CsPt in P63/mmc by r2SCAN -> bulk modulus 31 GPa
In2Te5 (001) surface in Cc by HSE06, as a correction to r²SCAN+rVV10 -> ionisation energy by HSE06 5.16 eV, electron affinity by HSE06 3.74 eV